When PaO2I [C2/m] is calculated with HSE06 hybrid DFT, the theoretical minimum vertical gap between the valence and conduction bands is 1.79 eV. When FeNb2S6 [P63/mcm] is calculated with HSE06 hybrid DFT, the theoretical minimum vertical gap between the valence and conduction bands is 1.81 eV. We ran HSEsol on CsTlBr3 [Fm-3m] and found that its theoretical minimum vertical gap between the valence and conduction bands is 1.69 eV, its theoretical energy gap including spin-orbit interaction is 0.85 eV, its calculated density is 4.98 g/cm3 and its energy relative to the most stable decomposition products is 13 meV/atom. We ran HSE06 hybrid DFT on Pb2PtBr6 [P21/c] and found that its theoretical minimum vertical gap between the valence and conduction bands is 2.57 eV.